Crystal	Symmetry	Functional	Remark	Result
Ag₂ZnGaS₄	I-4, tetragonal	r²SCAN	metallic, and in good metals electrons carry most of the heat	Pugh's ductility index (B/G) 3.79; P-wave velocity V_P 4.46 km/s; transverse speed of sound 1.97 km/s; Debye sound velocity v_D 2.23 km/s; characteristic Debye temperature Θ 239 K; minimal lattice thermal conductivity (k_min) 0.61 W/mK
ReSi2O3(PO4)3	P-1	r²SCAN	-	shear modulus of elasticity 39.6 GPa; elastic modulus 88.9 GPa; ν 0.12; density ρ 3.40 g/cm³; hydrostatic bulk modulus 34.8 GPa; elastic anisotropy index Aᵁ 1.8
MnPd₃Pt	Cmcm, orthorhombic	r²SCAN	-	E_f -0.25 eV/atom
CsCaMnBr₅	C2/c, monoclinic	r2SCAN+U+rVV10	-	atomic volume 36.5 Å³/atom
C₁₆H₁₄CaN₂O₄	C2/c, monoclinic	r2SCAN+rVV10	-	stiffness matrix element C46 3.7 GPa
Ba₈P₅Se	I-4, tetragonal	r2SCAN+rVV10	-	DOS(E_F) 0.78 per eV per atom
LiTiTe₂	P-3m1, trigonal	r²SCAN	-	unscreened Drude plasma energy 1.21 eV; lowest principal unscreened plasma frequency 0.65 eV; lowest bulk plasmon energy 1.14 eV; above-plasmon transparency window width 0.00 eV; solar absorptance α_s (opaque) 65 %; visible light transmittance of a 10 nm film 45 %
Cs2KTl3Cl6	C2/m	r2SCAN+rVV10	-	electron effective mass m* 0.97 m_0
Ba₂Mg₃	Fdd2, orthorhombic	r²SCAN	-	shear modulus of elasticity 6.6 GPa; elastic modulus 17.7 GPa; ν 0.34; density ρ 2.92 g/cm³; hydrostatic bulk modulus 18.1 GPa; elastic anisotropy index Aᵁ 1.1
RaSr3Co4O12	P1	r2SCAN+U	-	shortest Co–O distance 1.82 Å; shortest Sr–O distance 2.51 Å; shortest Ra–O distance 2.78 Å
CsRb₂MoF₆	P2₁/c, monoclinic	HSE06	-	theoretical direct band gap 3.88 eV
MnAl₂H₅	I4mm, tetragonal	r²SCAN	-	atomic volume 6.9 Å³/atom
BaPd₂Ag	R-3m, rhombohedral	r²SCAN	-	atomic volume 24.9 Å³/atom
Zn₂AsPO₇	Cm, monoclinic	r²SCAN	-	electron effective mass m* 0.40 m_0
C5H8N2O4S	P21/c	r2SCAN+rVV10 shifted to the HSE06 gap	-	direct absorption edge (α = 1 μm⁻¹) 4.77 eV; theoretical blueshift of the absorption onset from the bandgap 0.01 eV; direct absorption edge (α = 10 μm⁻¹) 4.80 eV; direct optical absorption coefficient α at λ = 589 nm 0.00 per μm; ideal solar cell efficiency for a 0.5 μm thick absorber with direct absorption only 0.0 %
lanthanum zirconate	C2/m, monoclinic	r2SCAN shifted to the HSE06 gap	-	index of refraction at 589 nm for light polarized perpendicular to the ab-plane 1.87; refractive index n_b at 589 nm 1.89; refractive index along the a axis at 589 nm 1.90
Na₂GdIO₆	P2₁/c, monoclinic	r²SCAN	-	electron m* (∥ b) 0.71 m_0; electron effective mass in a direction tilted 2 degrees from the a axis 0.76 m_0; electron effective mass in a direction tilted 2 degrees from the perpendicular to the ab plane 0.84 m_0
RbKHgO	Imm2, orthorhombic	HSE06	-	theoretical bandgap 1.18 eV
ScZr3Pt2	Pmc21	r²SCAN	-	mean Bader atomic volume of scandium 12.1 Å3; mean Bader atomic volume of zirconium 15.7 Å3; mean Bader atomic volume of platinum 32.7 Å3
CsFePdF6	P312	r2SCAN+U	-	principal EFG component V_zz at the F site 6.94 ×10²¹ V/m²; EFG asymmetry parameter η at the F site 0.97
La₅Si₅I₃	C2/m, monoclinic	r2SCAN+rVV10	-	E_f -1.16 eV/atom
Zr₂Ni₉Al	P4/mmm, tetragonal	r²SCAN	-	net magnetization 0.04 μB per atom
Sr₂GeP₂	P2₁/c, monoclinic	r2SCAN+rVV10	-	shortest Ge–P distance 2.28 Å; shortest Sr–P distance 3.02 Å
Mg₃Pt₂In	Cmmm, orthorhombic	r²SCAN	-	shortest Mg–Pt distance 2.79 Å; shortest Pt–In distance 2.82 Å; shortest Mg–In distance 2.85 Å
Ir₃In₄	R-3m, rhombohedral	r²SCAN	-	atomic volume 18.6 Å³/atom
A-site-ordered perovskite BaLaCo2O6	P4/mmm	r2SCAN+U	-	mean Bader atomic volume of barium 20.2 Å3; mean Bader atomic volume of lanthanum 17.1 Å3; mean Bader atomic volume of cobalt 7.1 Å3; mean Bader atomic volume of oxygen 11.4 Å3
americium oxychloride	P4/nmm, tetragonal	r²SCAN	-	Drude plasma frequency 0.52 eV; root-mean-square Fermi velocity 0.83 ×10⁵ m/s; ρλ 164 ×10⁻¹⁶ Ω m²; ħω_p,min 0.16 eV; Drude plasma energy (maximum over directions) 0.63 eV; ρλ product along the best axis 115 ×10⁻¹⁶ Ω m²
stannite-type copper manganese tin sulfide	-	r²SCAN	-	⟨μ_spin(Mn)⟩ including induced moments 5 μ_B
Sc₂Co₁₂P₇	P-6, hexagonal	r²SCAN	-	magnetic polarization J 0.30 T; spin polarization at the Fermi level 23 %
CsScP2Se4S3	C2	r2SCAN+rVV10	-	electron density-of-states effective mass 1.3 m_0; conduction-band effective DOS at room temperature 3.8e+19 per cm³; energy separation to the next conduction band 0.47 eV; hole effective mass 2.0 m_0; m_h* (DOS) 3.2 m_0; effective density of states at the valence band edge at room temperature 1.4e+20 per cm³
La₃ScNi₈	R3m, rhombohedral	r²SCAN	-	reflectance at a wavelength of 450 nm 56 %; reflectance at a wavelength of 550 nm 57 %; reflectance at a wavelength of 633 nm 59 %; reflectance at a wavelength of 650 nm 59 %
antiperovskite MgNi₃C	-	r²SCAN	-	orbital-resolved DOS at E_F for Ni 3d (eV⁻¹ per Ni atom) 1.18; orbital-resolved DOS at E_F for C 2p (eV⁻¹ per C atom) 0.62